{"formula": "Mg3Au2Zn4", "sg": "C2/m, No. 12", "xc": "r²SCAN+SOC", "density of states within about 0.2 eV of the Fermi level [states/eV per atom]": 0.312}
{"formula": "PtSi2", "sg": "Pnnm, No. 58", "case": "Al_Si center, 1 in 16", "xc": "HSE06", "substitution energy [eV]": 0.0}
{"formula": "Ca2Ni", "sg": "P-1, No. 2", "xc": "vdW-DF2", "density of states within about 0.4 eV of the Fermi level [states/eV per atom]": 0.848}
{"formula": "RbSb(001)", "sg": "P212121, No. 19", "case": "12.7 Å film", "xc": "HISS", "theoretical band gap [eV]": 1.5, "experiment": "bulk RbSb (P212121): band gap = 0.88 eV"}
{"formula": "AgIn2SbTe2", "sg": "Cmc21, No. 36", "xc": "HISS", "theoretical band gap [eV]": 0.7}
{"formula": "Mg4La2IrRh(010)", "sg": "Amm2, No. 38", "case": "10.4 Å film", "xc": "r²SCAN+SOC", "density of states within about 0.2 eV of the Fermi level [states/eV per atom]": 0.597}
{"formula": "GeSi2", "sg": "I41/amd, No. 141", "case": "neutral H_i center, 30-atom cell, Ge-rich", "xc": "r²SCAN+rVV10", "remark": "doubtful: it includes the strain energy of another functional's geometry", "formation energy [eV]": 1.7}
{"formula": "Ta5GaSi2", "sg": "Fmmm", "case": "Zn substituting for Ga, 1 in 4", "xc": "r2SCAN", "substitution energy [eV]": 0.9}
{"formula": "VCu5Al2", "sg": "Pmmm", "case": "neutral Al-on-Cu antisite (next to 8 Cu), 32-atom cell, from the pure elements", "xc": "PBEsol", "formation energy [eV]": -0.1}
{"formula": "TiNb2Mo4Al", "sg": "C2/m, No. 12", "xc": "PBEsol", "volume [Å³ per atom]": 16}
{"formula": "Fe5Ir6Ga", "sg": "C2/m, No. 12", "xc": "HSE06", "remark": "not the ground state", "density of states within about 0.4 eV of the Fermi level [states/eV per atom]": 0.422, "spin polarisation near the Fermi level [%]": -18.49, "largest spin moment on one atom [μB]": 3.504}
{"formula": "Ba2HfS2Se2(001)", "sg": "I4/mmm, No. 139", "case": "16.2 Å film", "xc": "PBEsol", "surface energy [J/m²]": 0.3}